According to AM05, tetragonal AgY4Ga3 (P4/mmm) has a DOS within ~0.2 eV of EF of 0.583 states/eV per atom.

At the AM05 level, orthorhombic Sc2HfP2 (Immm) shows a DOS within ~0.2 eV of EF of 0.590 states/eV per atom.

According to HSE06, orthorhombic MoRhAg (Imm2) has a DOS within ~0.2 eV of EF of 0.508 states/eV per atom, a ⟨vF⟩ of 5.134 10⁵ m/s, a G_Hill of 94.65 GPa, a VRH-averaged elastic modulus E of 247.1 GPa, a νH of 0.305 and an aggregate compressional wave velocity VP of 5.470 km/s.

According to r2SCAN, orthorhombic Co3Sn2Ge2 (Immm) has a DOS within ~0.2 eV of EF of 0.359 states/eV per atom, a spin polarization near the Fermi level of 20.21 % and a maximum local spin moment of 1.075 μB.

At the HSEsol level, ErPtBi (F-43m) (-2% biaxial strain in the (001) plane) shows a DOS within ~0.2 eV of EF of 0.025 states/eV per atom, a spin polarization near the Fermi level of -9.24 % and a maximum local spin moment of 3.019 μB.

According to LAK, tetragonal La3RuZn2 (P4/mmm) (-1.6% (001) biaxial strain) has a DOS within ~0.2 eV of EF of 0.902 states/eV per atom.

According to rev-vdW-DF2, hexagonal TiCoSi (P-62m) has a DOS within ~0.2 eV of EF of 0.704 states/eV per atom.

According to HSE06, HfTiNbN3 (I4mm) (at 1.5 GPa) has a DOS within ~0.2 eV of EF of 0.249 states/eV per atom.

At the rev-vdW-DF2 level, tetragonal As3GaN4 (P-4m2) (remark: doubtful) shows a DOS within ~0.2 eV of EF of 0.315 states/eV per atom.

According to HSE06, tetragonal FePt2Ni (P4/mmm) has a DOS within ~0.2 eV of EF of 0.246 states/eV per atom, a spin polarization near the Fermi level of -36.53 % and a maximum local spin moment of 3.751 μB.

According to LDA, cubic MgNiCuZn (F-43m) (at 2.5 gigapascals) has a DOS within ~0.2 eV of EF of 0.386 states/eV per atom and a ⟨vF⟩ of 8.309 10⁵ m/s.

According to OFR2, trigonal CuAl5 (P-3m1) (at the lattice parameters of AgAl5) has a DOS within ~0.2 eV of EF of 0.416 states/eV per atom.